Calculated properties

* diamond cubic Si (Fd-3m), interstitial Ti, charge +2, spin 1, about C3v symmetry, nucleus: Si with 4 Si at 2.34 to 2.36 Å, 4.82 Å from the atom with the most spin, mean of 3 alike: DD-PBE0 on HSE06 geometries net spin within the atom's Voronoi cell 0.011 electrons